First-principles data

Task: estimate the r2SCAN result for Ba3GeS4O in R3m, no. 160.
Answer: crystallographic density D_x 4.030 g/cc, average nearest-neighbor distance 2.395 Å, a-axis lattice constant 9.356 Å, lattice parameter c 10.26 Å, mean O NN distance 1.770 Å and mean S NN distance 2.449 Å
Measurements on Ba3GeS4O (orthorhombic) find a density of 4.438 g/cm³ (calculated from X-ray cell).

Task: estimate the r2SCAN result for SrCuSi in P-6m2.
Answer: crystallographic density D_x 4.390 g/cc, average nearest-neighbor distance 2.680 Å, a-axis lattice constant 4.079 Å, lattice parameter c 4.705 Å and ⟨d⟩ from the Cu site to its 3 NNs 2.355 Å

Task: estimate the r2SCAN result for B20 RuGe in P213 (-0.5% uniaxial strain along [110]).
Answer: crystallographic density D_x 10.11 g/cc, average nearest-neighbor distance 2.447 Å, d_min(Ru–first shell) 2.445 Å, first-shell Ru bond distance (max.) 2.975 Å and average strain perpendicular to the loading direction 0.144 %

Q: What does r2SCAN give for VCo3Si4 in R3, no. 146?
A: The crystallographic density D_x is 6.251 g/cc, the average nearest-neighbor distance is 2.289 Å, the a-axis lattice constant is 6.307 Å, the lattice parameter c is 7.867 Å and the ⟨d⟩ from the V site to its 13 NNs is 2.576 Å.

Task: estimate the r2SCAN result for BaMgAu2Zn2 in P-3m1, no. 164.
Answer: crystallographic density D_x 8.442 g/cc, average nearest-neighbor distance 2.825 Å, a-axis lattice constant 4.525 Å, lattice parameter c 7.612 Å and ⟨d⟩ from the Zn site to its 7 NNs 2.772 Å

Task: estimate the r2SCAN result for Ti6IrSb in Pm-3, no. 200.
Answer: crystallographic density D_x 7.545 g/cc, average nearest-neighbor distance 2.523 Å, a-axis lattice constant 5.096 Å, average nearest-neighbor distance around Ir (CN = 12) 2.819 Å and average nearest-neighbor distance around Sb (CN = 12) 2.879 Å

Task: estimate the r2SCAN result for NbMn4Cd in F-43m, no. 216.
Answer: crystallographic density D_x 7.057 g/cc, average nearest-neighbor distance 2.728 Å, a-axis lattice constant 7.369 Å and ⟨d⟩ from the Cd site to its 16 NNs 3.092 Å

Q: What does r2SCAN give for CdHg2Mn2O5 in R3m, no. 160?
A: The crystallographic density D_x is 7.634 g/cc, the average nearest-neighbor distance is 2.082 Å, the a-axis lattice constant is 3.468 Å, the lattice parameter c is 44.07 Å and the ⟨d⟩ from the Mn site to its 4 NNs is 2.035 Å.